compound  symmetry  system  method  remark  result
Si2CN4  Aea2  K on C's site  DFT (r2SCAN)  this charge state isn't settled  nearest-neighbor K-N distance (charge state -1) 2.52 Å; displacement of K from the lattice site in charge state -1 2.42 Å; nearest-neighbor K-N distance (charge state -2) 2.57 Å; displacement of K from the lattice site in charge state -2 1.56 Å
Al7BN8  #8  K on the B site, alloy with an ordered atomic arrangement  hybrid DFT (HSE06)  -  nearest-neighbor K-N distance (charge state 0) 2.38 Å; displacement of K from the lattice site in charge state 0 0.06 Å; nearest-neighbor K-N distance (charge state -1) 2.36 Å; displacement of K from the lattice site in charge state -1 0.11 Å; nearest-neighbor K-N distance (charge state -2) 2.44 Å; displacement of K from the lattice site in charge state -2 0.12 Å
Ta3N5  Cmcm  K on Ta's site, on the 8f site with 6 N neighbours at a mean 2.09 Å  DFT (r2SCAN)  -  nearest-neighbor K-N distance (charge state +4) 2.53 Å; displacement of K from the lattice site in charge state +4 1.65 Å; nearest-neighbor K-N distance (charge state +3) 2.43 Å; displacement of K from the lattice site in charge state +3 2.20 Å; nearest-neighbor K-N distance (charge state +2) 2.43 Å; displacement of K from the lattice site in charge state +2 2.16 Å